First-principles data

[r2SCAN] Rh5Pt2 [C2/m, monoclinic]: volume = 14.2 Å³ per atom
[r2SCAN] Na2GaBO4 [I-4, tetragonal]: bulk modulus = 108 GPa